Computed values

When the reaction N-H* + HfCp(NMe2)3 → N-Hf(C5H5)(NMe2)2* + HNMe2 (HfCp(NMe2)3 = (cyclopentadienyl)tris(dimethylamido)hafnium) at a full inhibitor layer of 2,2,6,6-tetramethyl-3,5-heptanedione (enol) (bound by Hthd + NH2* → C11H19O2* + NH3; 1.7 per nm²), less one molecule per cell, on a-Si3N4 surface bearing 4.3 NH2 groups and 4.3 NH groups per nm² (supercell area 1.16 nm², p_gas = 10 Pa) is calculated with transition-state theory on optB88-vdW//r2SCAN+rVV10 (remark: not checked against measurements; its edge-sharing tetrahedra may be unusually reactive; one patch of a glass that a learned potential made; the reference layer relaxed to a lower form; the slab has a lower form; with estimated vibrations), the kB T² d ln k/dT for the reaction from the adsorbed state at 250 °C is 0.95 eV, the log10(k/s⁻¹) from the adsorbed state at 250 °C is 1.2, the decadic logarithm of the reverse reaction rate constant, k in s⁻¹, at 250 °C is 10.6 and the log10 of the reactive sticking probability at 250 °C is -7.3.
When the reaction OH* + BuSH → SBu* + H2O (BuSH = butanethiol) on a-InGaZnO4 slab with 6.9 surface OH per nm² (supercell area 1.16 nm², p_gas = 10 Pa) is calculated with transition-state theory on optB88-vdW//r2SCAN+rVV10 (remark: r2SCAN+rVV10 missed its lab check on sticking probabilities; one patch of a glass that a learned potential made; the slab has a lower form), the kB T² d ln k/dT for the reaction from the adsorbed state at 250 °C is 0.28 eV, the log10(k/s⁻¹) from the adsorbed state at 250 °C is 9.9 and the log10 of the reactive sticking probability at 250 °C is -0.2.